[r2SCAN+rVV10] BaTiO3 (perovskite, 8 f.u. cell, 3 Nd in place of Ba, 3 Al in place of Ti), single quasirandom supercell with P1 symmetry at zero stress (remark: not checked against measurements): mean bond distance around Al = 1.946 Å, shortest Al bond length = 1.909 Å, ECN of Al = 6, maximum atomic displacement of Al relative to its ideal position = 0.03 Å, maximum atomic displacement of O relative to its ideal position = 0.18 Å
[r2SCAN+rVV10] SrTiO3 (perovskite, 8 f.u. cell, 2 Nd in place of Sr, 2 Al in place of Ti), one SQS realization, zero-stress geometry, s.g. Cm (remark: not checked against measurements): mean bond distance around Al = 1.922 Å, shortest Al bond length = 1.919 Å, ECN of Al = 6, maximum atomic displacement of Al relative to its ideal position = 0.01 Å, maximum atomic displacement of O relative to its ideal position = 0.42 Å